Computed values

linear response in r2SCAN predicts that LiRuGe (lithium ruthenium germanide) (space group Cmcm) has a λ<sub>ep</sub> (r2SCAN) of 0.27.